{"formula": "YTe3 (2L)", "xc": "r2SCAN+rVV10", "remark": "this method failed a lab check: work of separation", "energy per unit area required to separate the layers [J/m2]": 0.375}
{"formula": "Fd-3m LaNi2(100) on P42/mnm MoO2(001)", "xc": "r2SCAN+rVV10", "work per unit area to separate the interface into two free surfaces [J/m2]": 2.91, "shortest interfacial contact distance [angstrom]": 2.26, "work function difference (LaNi2 minus MoO2) [eV]": -1.49}